Computed values

formula & space group & case & functional & result \\
\hline
Ba2SrS3 & Immm & conduction-band electrons & HSE06 + spin-orbit coupling & Seebeck coefficient at 900 K and a carrier concentration of 1e+18 cm⁻³ -640 μV K⁻¹; Seebeck coefficient at 900 K and a carrier concentration of 1e+19 cm⁻³ -442 μV K⁻¹; Seebeck coefficient at 900 K and a carrier concentration of 1e+20 cm⁻³ -249 μV K⁻¹; Seebeck coefficient at 900 K and a carrier concentration of 1e+21 cm⁻³ -90 μV K⁻¹ \\
Rh6Sn5B2 & P-62m & - & HSE06 + spin-orbit coupling & intrinsic a-axis thermopower at 300 K 0 μV K⁻¹; intrinsic a-axis thermopower at 600 K -2 μV K⁻¹; intrinsic a-axis thermopower at 900 K -7 μV K⁻¹; intrinsic Scc(300 K) 12 μV K⁻¹; intrinsic Scc(600 K) 19 μV K⁻¹; intrinsic Scc(900 K) 22 μV K⁻¹ \\
Ba2Mg(BO3)2 & R-3m & at 600 K & DFT-r2SCAN & phonon frequency at which cumulative κ_lat reaches 50% of the total 87 cm⁻¹; phonon frequency at which cumulative κ_lat reaches 90% of the total 299 cm⁻¹ \\
GaAlCr2O6 & R3 & - & r2SCAN+U & mean on-site force constant Φii of Ga 278 N/m; mean on-site force constant Φii of Al 293 N/m; mean on-site force constant Φii of Cr 396 N/m; mean on-site force constant Φii of O 262 N/m \\